Computed values

Compound  Symmetry  Case  Functional  Result
BaCaSb4  Pm  -3% biaxial strain in the (100) plane  PBEsol  maximum first-shell bond length around antimony 3.554 Å; out-of-plane strain normal to (100) 3.168 %
Al5PAs2Sb2  Cm  -1.2% uniaxial strain along [001]  PBE  maximum first-shell bond length around antimony 2.662 Å; mean ε_trans 0.250 %